Calculated properties

| Compound | Symmetry | System | Theory | Remark | Result |
|---|---|---|---|---|---|
| MoSi2 | I4/mmm, No. 139 | (100) face, axes: 3.2 × 3.2 × 7.9 Å | RPBE//rev-vdW-DF2 | not checked against measurements | surface energy per unit area 2.47 J/m² |
| the gas-phase reaction Si(vinyl)F3 → SiHF3 + C2H2 | - | - | transition-state theory on r2SCAN-D4//PBE0-D3(BJ) | not checked against measurements | log10 of the high-pressure-limit rate constant in s⁻¹ at 200 °C -27.6; log10 of the high-pressure-limit rate constant in s⁻¹ at 300 °C -20.4; log10 of the high-pressure-limit rate constant in s⁻¹ at 400 °C -15.4 |
| clean amorphous HfO2 surface | - | reaction Hf* + 4 Htfac(g) → Hf vacancy holding 4 H + Hf(tfac)4(g) (tfac = trifluoroacetylacetonate) at a top Hf atom (originally bonded to 5 O), 1.19 nm² cell | r2SCAN+rVV10 | this method missed its lab check on which materials etch; one patch of a glass that a learned potential made | net reaction energy per atom removed -4.31 eV |
| layer of adsorbed CN on Ni/Si-terminated NiSi(010) (lattice parameters b < a < c) | - | 1.16 nm² cell | r2SCAN+rVV10//rev-vdW-DF2 | not checked against measurements; lies above a mixture of thinner and denser layers in rev-vdW-DF2 | adlayer energy of formation normalized per adsorbate, 8.7 adsorbates per nm², reference gases CH4, NH3 and H2 2.82 eV; adlayer energy of formation normalized per adsorbate, 10.4 adsorbates per nm², reference gases CH4, NH3 and H2 3.14 eV |
| Cl-covered Rh(111) (1.0 Cl atoms per nm² on the terrace) | - | etch step *RhCl2 + *Cl → RhCl3(g) (the Rh is an adatom, and takes Cl from the terrace), 0.99 nm² cell | r2SCAN+rVV10 | not checked against measurements; a higher saddle may lie on the way; r2SCAN+rVV10's magnetism here may be an artefact | kinetic barrier 0.42 eV; reverse barrier from the adsorbed products 0.04 eV |
| splitting of RuF2(CO)4⁺ in vacuum into neutral RuF2(CO)3 and the CO cation | - | - | ωB97M-V//ωB97X-D3(BJ) | not checked against measurements | ΔE of dissociation at 0 K 6.06 eV |
| gas-phase oxidative addition RhCp + SiH2Cl2 → RhH(SiHCl2)Cp | - | - | ωB97X-D3(BJ) | - | Si–H distance in the product (broken bond) 2.22 Å; Mayer bond order of the broken Si-H bond in the product 0.18; new Rh–Si bond length in the product 2.19 Å; MBO(Rh–Si) for the new bond in the product 0.96; new Rh–H bond length in the product 1.57 Å; MBO(Rh–H) for the new bond in the product 0.74 |
| p(2×1)-O/Mo(110) (0.5 ML, threefold hollow) | - | surface Mo atom (bonded to 2 H, O and 10 Mo, and to B of the adsorbate; 1.1 Å below the adsorbate-free surface's top heavy atom) beside reacted B2H6 (split into B2H5 (on Mo and O) and H (on Mo)), coverage 0.89 per nm² | r2SCAN ΔSCF on r2SCAN+rVV10 geometries | its lab check passed, but had no case like this; other products may be lower | Mo 3d5/2 binding energy (referenced to the Fermi level, calibrated to one measured line) 228.00 eV; ΔBE(Mo 3d5/2) vs. the substrate peak 0.11 eV; initial-state contribution to the Mo 3d5/2 core-level shift relative to the substrate peak 0.24 eV; final-state contribution to the Mo 3d5/2 core-level shift relative to the substrate peak -0.13 eV |